Simulation summary

Within HSE06 on r²SCAN geometries, the recoil ejection of NH3 from the surface of aminated monoclinic HfO2(001), with 3.8 bridging NH2 and 3.8 bridging OH per nm², then modified (added HF: 5.7 per nm²) (NH₃ kicked as a whole along the outward surface normal, no covalent bonds to the surface, N 0.73 Å below the highest atom, 1.06 nm² cell, 0 K) (remark: not checked against measurements) is found to have a frozen-atom removal energy (to take neutral NH3 far away with every atom frozen) of 0.63 eV.

Within r²SCAN+rVV10 on r²SCAN geometries, the recoil ejection of Mo from the surface of N-modified Mo(100) (7.6 N nm⁻² added to the bare surface) (θ = 0° kick along the outward normal to Mo, anchored by 9 Mo-Mo and 4 Mo-N bonds, 0.35 Å below the highest atom, 0.79 nm² cell, 0 K) (remark: the same calculation in r2SCAN missed its lab check on differences between elements' cohesive energies) is found to have a frozen-atom removal energy (to take neutral Mo far away with every atom frozen) of 7.93 eV.